We ran BEEF-vdW on WSnS2Se2 (P-6m2) (remark: doubtful: it relaxed to a cell whose proportions differ from the given one's by over 8%) and found that its theoretical electronic band gap is 0.00 eV.